r²SCAN predicts that dangling bond on a germanium atom with two Ge and one O nearest neighbors, in the vicinity of the HfO₂/Ge(001) interface (0.4 Å into the Ge from interface 2, the lower (001) face of Ge against HfO2, total charge 0, reaction: Ge• + H2 → Ge-H + H) (remark: one path at one site in one model; the released atom ends up bonded, not free; the start is hardly a minimum; more than one step, with one saddle converged; not checked against measurements) has an energy barrier from the initial state to the transition state of 0.02 eV. r²SCAN predicts that regular Zn–O bond near the interface between amorphous InGaZn₄O₇ and amorphous HfO₂ on top of it (0.2 Å into the amorphous HfO2 from interface 1, total charge 0, reaction: Zn-O + H2 → Zn-H + H-O) (remark: one path at one site in one model; an end point may not be fully relaxed; the reactants have a lower arrangement; not checked against measurements) has an energy barrier from the initial state to the transition state of 0.19 eV and a reaction energy of -0.79 eV. RPBE gives a silicon dangling bond with three oxygen back bonds near the interface between SiO₂ and Si(001) (model 3) (3.6 Å into the amorphous SiO2 from interface 2, total charge 0, reaction: Si-H + H′2 → Si-H′ + HH′) (remark: one path at one site in one model; the same calculation in HSE06 missed its lab check) an energy barrier from the initial state to the transition state of 2.19 eV, an activation energy for the reverse reaction, Ea,r of 2.70 eV and a reaction energy of -0.51 eV. RPBE gives a Si dangling bond (backed by three Si, a centre of the Pb family) near the interface of Si4O5N2 on Si(001) (0.9 Å into the Si from interface 1, total charge 0, reaction: Si-H + H′2 → Si-H′ + HH′) (remark: one path at one site in one model; the same calculation in HSE06 missed its lab check) an energy barrier from the initial state to the transition state of 1.84 eV, an activation energy for the reverse reaction, Ea,r of 1.82 eV and a reaction energy of 0.02 eV. r²SCAN gives V_O near the a-SiO₂/β-Ga₂O₃(010) interface (0.8 Å into the β-Ga2O3 from interface 1, total charge +1, reaction: H in the O vacancy → the vacancy + H on a nearby anion) (remark: one path at one site in one model; an end point may not be fully relaxed; not checked against measurements) an energy barrier from the initial state to the transition state of 1.74 eV. HISS predicts that an O vacancy near the interface of amorphous Al2O3 on amorphous InGaZnO4 (0.7 Å into the amorphous InGaZnO4 from interface 2, total charge +2, reaction: H in the O vacancy + H on a nearby anion → the vacancy + H2) (remark: one path at one site in one model; may include a change elsewhere in the stack; not checked against measurements) has an energy barrier from the initial state to the transition state of 1.31 eV, an activation energy for the reverse reaction, Ea,r of 0.38 eV and a reaction energy of 0.93 eV. r²SCAN gives regular Al–O bond near the interface between amorphous In₃GaZn₂O₈ and amorphous Al₂O₃ on top of it (0.0 Å into the amorphous Al2O3 from interface 1, total charge 0, reaction: among the atoms of Al-O + HF, a step that breaks Zn-O, Zn-O, O-H, O-Al and Al-O and forms Ga-O, Zn-O, Zn-O, Zn-O, O-H and Al-O) (remark: one path at one site in one model; a more direct path may be much lower; may include a change elsewhere in the stack; not checked against measurements) an energy barrier from the initial state to the transition state of 0.60 eV and an activation energy for the reverse reaction, Ea,r of 0.80 eV. HISS predicts that a Si dangling bond (backed by two C and one N) near the interface of nitrided SiO2 on 4H-SiC(11-20) (0.6 Å into the 4H-SiC from interface 2, total charge 0, reaction: Si-H → bare Si + H in a nearby bond) (remark: one path at one site in one model; the bonds that change differ from those named; the same calculation in HSE06 missed its lab check) has an energy barrier from the initial state to the transition state of 3.45 eV, an activation energy for the reverse reaction, Ea,r of 0.60 eV and a reaction energy of 2.85 eV. HISS gives regular Zn–O bond near the interface between amorphous In₃GaZn₂O₈ and amorphous HfO₂ on top of it (0.9 Å into the amorphous HfO2 from interface 1, total charge 0, reaction: among the atoms of Zn-O + HF, a step that breaks O-H and Hf-O and forms Zn-O, O-Hf and O-H) (remark: one path at one site in one model; a more direct path may be much lower; more than one step, with one saddle converged; not checked against measurements) an energy barrier from the initial state to the transition state of 1.27 eV and an activation energy for the reverse reaction, Ea,r of 1.89 eV. RPBE predicts that a Si DB with three Si nearest neighbours near the interface of Si(001)/SiO₂/HfO₂ (0.6 Å into the Si from interface 4, the lower (001) face of Si against SiO2, total charge 0, reaction: Si• + H2 → Si-H + H) (remark: one path at one site in one model; the released atom ends up bonded, not free; an end point may not be fully relaxed; more than one step, with one saddle converged; the same calculation in HSE06 missed its lab check) has an energy barrier from the initial state to the transition state of 1.07 eV. r²SCAN gives an O vacancy in the near-interface region of amorphous Al₂O₃ on (001)-oriented bixbyite In₂O₃ (1.2 Å into the amorphous Al2O3 from interface 1, total charge +2, reaction: H in the O vacancy + H on a nearby anion → the vacancy + H2) (remark: one path at one site in one model; the reactants have a lower arrangement; not checked against measurements) an energy barrier from the initial state to the transition state of 0.63 eV and a reaction energy of 0.23 eV. HISS predicts that an interface-adjacent O vacancy for o-Hf₀.₅Zr₀.₅O₂(100) on a-SiO₂ (5.0 Å into the amorphous SiO2 from interface 1, total charge 0, reaction: Si-Si + a free H atom → Si• + H-Si, or a bridge of H) (remark: one path at one site in one model; may include a change elsewhere in the stack; not checked against measurements) has an energy barrier from the initial state to the transition state of 0.05 eV, an activation energy for the reverse reaction, Ea,r of 1.41 eV and a reaction energy of -1.36 eV.